[r²SCAN-D4/SMD//B3LYP-D4] reaction in which HO2⁻ in water oxidizes the silicon–silicon bond of the Si model cluster Si(OH)3-SiH3, with 4 extra water molecules treated explicitly, 1 mol L⁻¹ etchant, oxidation via a multistep mechanism (remark: this method missed its lab check; the change with temperature is unreliable): log10(k_Eyring/s⁻¹) per bond at 80 °C with 1 mol/L etchant = 6.7
[optB88-vdW//r²SCAN+rVV10] clean Cu(111) surface, tetrakis(ethylmethylamido)hafnium adsorbed on a full inhibitor layer of pyridine (bound by pyridine → C5H4N* + ½ H2; 4.7 per nm²), less one molecule per cell,, supercell area of 1.48 nm² (remark: not checked against measurements): adsorption energy of the intact molecule, negative when bound = -1.31 eV
[PBEsol ΔSCF on r²SCAN+rVV10 geometries] clean W(110) surface, surface W atom (bonded to H and 10 W, and to C and Si of the adsorbate; 0.1 Å above the adsorbate-free surface's top heavy atom) beside reacted SiMe2(NMe2)2 (split into C5H15N2Si (on W) and CH3 (on W)), adsorbed at a surface density of 0.88 × 10¹⁴ per cm² (remark: its lab check passed, but had no case like this; other products may be lower): BE(W 4f7/2) relative to the Fermi edge with single-line experimental calibration = 31.34 eV, W 4f7/2 binding energy shift relative to the substrate peak = -0.05 eV
[RPBE] regular Si-N bond near the interface of nitrided SiO2 on 4H-SiC(11-20), 0.8 Å into the 4H-SiC from interface 1, total charge 0, reaction: among the atoms of Si-N + HF, a step that breaks F-H and forms Si-F and N-H (remark: one path at one site in one model; not checked against measurements): initial-state energy relative to the isolated neutral site and gas-phase HF = 0.58 eV, FS energy referenced to the separated reactants, neutral site and gas-phase HF = 1.24 eV